Calculated properties

Al1 Si1 Ta1 [P3_212, trigonal] was studied in DFT-HSE06 (remark: doubtful: it includes the strain energy of another functional's geometry), where its ΔEf equals -0.41 eV/atom.